PBEsol gives cubic Cu3Cd3P4 (P-43m) a density of states within about 0.2 eV of the Fermi energy of 0.487 states/eV per atom.
PBEsol gives trigonal HfTaAlC (P-3m1) (-1.2% uniaxial strain along [0001]) a density of states within about 0.2 eV of the Fermi energy of 0.302 states/eV per atom.
PBEsol gives orthorhombic Nb4AsP3 (Pmm2) (+2% biaxial strain in the (001) plane, other dimensions held) a density of states within about 0.2 eV of the Fermi energy of 0.151 states/eV per atom, a ΔE vs. the undeformed cell of 18.09 meV per atom and a mean in-plane stress σ_∥ (positive = tensile) of 9.043 GPa.
r2SCAN gives trigonal MnFe2 (P-3m1) (-3% biaxial strain in the (0001) plane) a density of states within about 0.2 eV of the Fermi energy of 0.836 states/eV per atom, a spin polarization around the Fermi energy of 50.68 % and a maximum site-projected spin moment of 2.416 μ_B.
r2SCAN predicts that orthorhombic Mn2PtNi (Pmmm) (+1.5% biaxial strain in the (001) plane) (remark: doubtful) has a density of states within about 0.2 eV of the Fermi energy of 1.294 states/eV per atom and a ⟨v_F⟩ of 2.180 10⁵ m/s.
LDA predicts that AgMgSb (P4/nmm) (on the lattice of KMgSb) (remark: doubtful) has a density of states within about 0.2 eV of the Fermi energy of 0.330 states/eV per atom.
vdW-DF-C09 predicts that rhombohedral InBNSb (R3m) has a density of states within about 0.2 eV of the Fermi energy of 0.125 states/eV per atom.
revPBE predicts that orthorhombic Fe3Co2Ni (Cmmm) has a density of states within about 0.2 eV of the Fermi energy of 0.982 states/eV per atom, a spin polarization around the Fermi energy of -72.18 % and a maximum site-projected spin moment of 2.816 μ_B.
rVV10 gives monoclinic HfTiIr2Si4 (Pm) a density of states within about 0.2 eV of the Fermi energy of 0.568 states/eV per atom.
PBEsol predicts that AuPb2Ga2 (Aea2) has a density of states within about 0.2 eV of the Fermi energy of 0.473 states/eV per atom.
revPBE predicts that orthorhombic Ag3Cu3Sn2 (Pmm2) (+4.5% shear strain between [010] and [001]) has a density of states within about 0.2 eV of the Fermi energy of 0.280 states/eV per atom.
PBE+D3(BJ) gives monoclinic TiSnTe4 (P2/m) a density of states within about 0.2 eV of the Fermi energy of 0.523 states/eV per atom, a VRH shear modulus G of 15.71 GPa and a Young's modulus E in the Hill approximation of 41.36 GPa.
RPBE gives LaGa2 (P6/mmm) a density of states within about 0.2 eV of the Fermi energy of 0.528 states/eV per atom and a ⟨v_F⟩ of 4.863 10⁵ m/s.
PBE+D3(BJ) gives Na2Ga2SSe3 (P3m1) a density of states within about 0.2 eV of the Fermi energy of 0.982 states/eV per atom.
PBE gives hexagonal AuSn (P63/mmc) (on the lattice of PtSn) a density of states within about 0.2 eV of the Fermi energy of 0.312 states/eV per atom and a ⟨v_F⟩ of 11.30 10⁵ m/s.
PBEsol gives rhombohedral HfTi3N4 (R-3m) a density of states within about 0.2 eV of the Fermi energy of 0.389 states/eV per atom.
LDA (VWN) gives orthorhombic TiSi (Cmmm) (+0.8% uniaxial strain along [001]) a density of states within about 0.2 eV of the Fermi energy of 0.563 states/eV per atom.
PBEsol gives Ru3Si (Fm-3m) a density of states within about 0.2 eV of the Fermi energy of 1.337 states/eV per atom, a ⟨v_F⟩ of 2.366 10⁵ m/s, a maximum site-projected spin moment of 0.951 μ_B, a polarization-averaged intraband plasma energy of 4.577 eV and an orientationally averaged ρλ figure of merit of 7.254 10⁻¹⁶ Ω m².
vdW-DF2 predicts that orthorhombic Mg2ScTa (Pmm2) (+2% biaxial strain in the (001) plane) has a density of states within about 0.2 eV of the Fermi energy of 0.888 states/eV per atom.
PBE gives trigonal CrTaNbC3 (P3m1) a density of states within about 0.2 eV of the Fermi energy of 0.430 states/eV per atom, a spin polarization around the Fermi energy of 23.40 % and a maximum site-projected spin moment of 1.610 μ_B.
PBEsol predicts that orthorhombic TaNb3C4 (Imm2) has a density of states within about 0.2 eV of the Fermi energy of 0.811 states/eV per atom.
r2SCAN+rVV10 gives tetragonal FeNiO2 (P4/mmm) (-1.5% biaxial strain in the (001) plane) a density of states within about 0.2 eV of the Fermi energy of 0.637 states/eV per atom, a ⟨v_F⟩ of 1.494 10⁵ m/s, a spin polarization around the Fermi energy of -99.99 % and a maximum site-projected spin moment of 3.790 μ_B.
PBE+D3(BJ) gives 1T-TaSe2 (P-3m1) (-1.5% biaxial strain in the (0001) plane) a density of states within about 0.2 eV of the Fermi energy of 0.456 states/eV per atom, a ⟨v_F⟩ of 6.205 10⁵ m/s, a ΔE vs. the undeformed cell of 5.396 meV per atom and a mean in-plane stress σ_∥ (positive = tensile) of -2.570 GPa.
PBE+D3(BJ) gives CdGa2As2 (Cmmm) (at 6 GPa) (remark: doubtful) a density of states within about 0.2 eV of the Fermi energy of 0.380 states/eV per atom.